The reaction N-H* + Ge2H6 → N-GeH3* + GeH4 on a-Si₃N₄ with 4.3 NH₂/nm² and 4.3 NH/nm² (1.16 nm² supercell, gas pressure 10 Pa) was studied in transition-state theory on r²SCAN+rVV10 (remark: not checked against measurements; its edge-sharing tetrahedra may be unusually reactive; one patch of a glass that a learned potential made; the slab has a lower form), where its E_a,des of the gaseous product at 250 °C (Arrhenius) equals 0.19 eV, its log10 A (s⁻¹) for desorption of the gaseous product at 250 °C equals 14.5 and its common logarithm of k_des in s⁻¹ for the volatile product at 250 °C equals 12.6. The reaction O-H* + MoF6 → O-MoF5* + HF (with that O pulled off the surface in the product's settled form) on a-TiO₂ (4.1 OH/nm²) (1.46 nm² supercell, gas pressure 10 Pa) was studied in transition-state theory on r²SCAN+rVV10 (remark: not checked against measurements; one patch of a glass that a learned potential made; with estimated vibrations), where its E_a,des of the gaseous product at 250 °C (Arrhenius) equals 0.38 eV, its log10 A (s⁻¹) for desorption of the gaseous product at 250 °C equals 15.5 and its common logarithm of k_des in s⁻¹ for the volatile product at 250 °C equals 11.9. The reaction OH* + toluidine → C7H8N* + H2O (toluidine = p-toluidine) on a-HfO₂ (6.7 OH/nm²) (1.19 nm² supercell, gas pressure 10 Pa) was studied in transition-state theory on rev-vdW-DF2//r²SCAN+rVV10 (remark: not checked against measurements; one patch of a glass that a learned potential made; with estimated vibrations), where its E_a,des of the gaseous product at 250 °C (Arrhenius) equals 0.83 eV and its common logarithm of k_des in s⁻¹ for the volatile product at 250 °C equals 8.7. Within transition-state theory on optB88-vdW//r²SCAN+rVV10, the reaction Mo(cht)(CO)3 → Mo(cht)(CO)2* + CO (Mo(cht)(CO)3 = tricarbonyl(cycloheptatriene)molybdenum) on AlN(0001) with 0.75 ML NH₂ + 0.25 ML NH₃ on the surface Al atoms (1.00 nm² supercell, gas pressure 10 Pa) (remark: not checked against measurements; the polar slab has an unscreened field) is found to have an E_a,des of the gaseous product at 250 °C (Arrhenius) of 0.18 eV and a common logarithm of k_des in s⁻¹ for the volatile product at 250 °C of 11.9. Within transition-state theory on ωB97M-V//r²SCAN+rVV10, the reaction C6H4N3* + H* → benzotriazole at a full inhibitor layer of benzotriazole (bound by benzotriazole + OH* → C6H4N3* + H2O; 2.1 per nm²) on a-SiO₂ (4.1 OH/nm²) (1.45 nm² supercell) (remark: r2SCAN+rVV10 missed its lab check on layers' densities and losses; one patch of a glass that a learned potential made; the slab has a lower form) is found to have an E_a,des of the gaseous product at 250 °C (Arrhenius) of 0.87 eV and a common logarithm of k_des in s⁻¹ for the volatile product at 250 °C of 8.8. Within transition-state theory on optB88-vdW//r²SCAN+rVV10, the reaction Cl* + H2 → H* + HCl on Cu(100), with half a layer of Cl in fourfold hollows (c(2×2)) (1.01 nm² cell, gas at 10 Pa) (remark: not checked against measurements) is found to have an E_a,des of the gaseous product at 250 °C (Arrhenius) of 0.12 eV and a common logarithm of k_des in s⁻¹ for the volatile product at 250 °C of 11.7. Within transition-state theory on optB88-vdW//r²SCAN+rVV10, the reaction [C4H9S]* + MoCl5 → Cl* + [C4H9S]MoCl4 at a full inhibitor layer of butanethiol (bound by BuSH + OH* → C4H9S* + H2O; 3.0 per nm²), less one molecule per cell, on hydroxylated monoclinic ZrO2(-111), with 4.5 bridging OH per nm² (1.33 nm² cell, gas at 10 Pa) (remark: not checked against measurements; in the adsorbed product the ligand only bridges to the surface; with estimated vibrations) is found to have an E_a,des of the gaseous product at 400 °C (Arrhenius) of 1.93 eV and a common logarithm of k_des in s⁻¹ for the volatile product at 400 °C of 5.1. Within transition-state theory on HSE06-D3(BJ)//r²SCAN+rVV10, the reaction F* + SiMe3(NMe2) → NMe2* + SiMe3F (SiMe3(NMe2) = (dimethylamino)trimethylsilane) on amorphous Al₂O₃ surface with 7.2 F atoms per nm² (1.11 nm² supercell, gas pressure 10 Pa) (remark: not checked against measurements; one patch of a glass that a learned potential made; other bonds change too; the slab has a lower form) is found to have an E_a,des of the gaseous product at 250 °C (Arrhenius) of 0.92 eV and a common logarithm of k_des in s⁻¹ for the volatile product at 250 °C of 7.7. Within transition-state theory on rev-vdW-DF2//r²SCAN+rVV10, the reaction [C5H7O2]* + Mo(C6H6)2 → [C5H7O2]Mo(C6H6)* + C6H6 at a full inhibitor layer of acetylacetone (enol) (bound by Hacac → C5H7O2* + ½ H2; 3.4 per nm²) on clean TiN(100) (1.78 nm² supercell, gas pressure 10 Pa) (remark: not checked against measurements; with estimated vibrations) is found to have an E_a,des of the gaseous product at 250 °C (Arrhenius) of 0.34 eV and a common logarithm of k_des in s⁻¹ for the volatile product at 250 °C of 12.6. The reaction Ru(tmm)(CO)3 → Ru(tmm)(CO)2* + CO (Ru(tmm)(CO)3 = tricarbonyl(trimethylenemethane)ruthenium) at a full inhibitor layer of trimethoxy(propyl)silane (bound by Si(nPr)(OMe)3 + H* → SiC5H13O2* + CH4O; 1.6 per nm²) on a-Ta₂O₅ (4.7 OH/nm²) (1.27 nm² supercell, gas pressure 10 Pa) was studied in transition-state theory on rev-vdW-DF2//r²SCAN+rVV10 (remark: not checked against measurements; one patch of a glass that a learned potential made; the slab has a lower form; with estimated vibrations), where its E_a,des of the gaseous product at 250 °C (Arrhenius) equals 0.21 eV and its common logarithm of k_des in s⁻¹ for the volatile product at 250 °C equals 12.3. The reaction Si-H* + Ru(EtCp)(dmpd) → Si-Ru(EtCp)* + Hdmpd (Ru(EtCp)(dmpd) = (2,4-dimethylpentadienyl)(ethylcyclopentadienyl)ruthenium) on H-terminated Si(100)-(2×1), one H per surface dimer atom (1.18 nm² supercell, gas pressure 10 Pa) was studied in transition-state theory on HSE06-D3(BJ)//r²SCAN+rVV10 (remark: not checked against measurements), where its E_a,des of the gaseous product at 250 °C (Arrhenius) equals 1.65 eV and its common logarithm of k_des in s⁻¹ for the volatile product at 250 °C equals 3.9. The reaction O-H* + Ru(EtCp)2 → O-Ru(EtCp)* + EtCpH (Ru(EtCp)2 = bis(ethylcyclopentadienyl)ruthenium) at a full inhibitor layer of butylphosphonic acid (bound by BuPO3H2 + OH* → PC4H10O3* + H2O; 1.4 per nm²), less one molecule per cell, on amorphous WO₃ surface bearing 4.1 OH groups per square nanometer, a model of the native oxide on W metal (1.46 nm² supercell, gas pressure 10 Pa) was studied in transition-state theory on r²SCAN+rVV10 (remark: not checked against measurements; one patch of a glass that a learned potential made; the separated products may be too high; with estimated vibrations), where its E_a,des of the gaseous product at 250 °C (Arrhenius) equals 0.80 eV, its log10 A (s⁻¹) for desorption of the gaseous product at 250 °C equals 19.6 and its common logarithm of k_des in s⁻¹ for the volatile product at 250 °C equals 11.9.